{"formula": "Ag3VO4", "sg": "I-42m", "xc": "PBE", "crystallographic density Dx [g/cm^3]": 5.78, "formation energy with respect to competing phases [meV atom⁻¹]": 37, "energy of cohesion [eV atom⁻¹]": 4.26}
{"formula": "TmPd4In3", "sg": "Im-3m", "xc": "PBE", "remark": "4f moments left out", "net spin moment [μ_B/atom]": 0.00}